DFT results

crystal & space group & functional & mass density [g/cm³] & cohesive energy per atom [eV atom⁻¹] & total density of states (TDOS) at E_F [per eV per atom] \\
\hline
WC-type technetium carbide & - & DFT-r2SCAN & 9.34 & 6.88 & 0.349 \\
Ti4Al2Bi & P4/nmm, tetragonal & DFT-r2SCAN & 6.02 & 4.37 & 0.663 \\